First-principles data

## CaCu2Te2 (P-3m1)
HSE06 hybrid DFT results
lowest optical phonon at the zone centre (negative if imaginary): 37.06 cm⁻¹